First-principles data

Task: estimate the PBEsol result for rhombohedral ordered Mg0.5Zn0.5O [R-3m, #166] (+1.5% axial strain in the [11-20] direction) (remark: without LO-TO splitting).
Answer: highest-frequency Γ mode without LO–TO splitting 609 cm-1

Q: What does PET-MAD-S 1.6 (machine-learned potential) give for a sheet of TaSnS4 (remark: without LO-TO splitting)?
A: The highest-frequency Γ mode without LO–TO splitting is 327 cm-1.

Task: estimate the PET-OMAD-S (machine-learned potential) result for orthorhombic TaNbCN [Amm2, #38] (initial symmetry Pm) (remark: without LO-TO splitting).
Answer: highest-frequency Γ mode without LO–TO splitting 657 cm-1

Q: What does SevenNet-l3i5 (machine-learned potential) give for tetragonal Cr4MnFeB4 [P4/m, #83] (remark: without LO-TO splitting)?
A: The highest-frequency Γ mode without LO–TO splitting is 636 cm-1.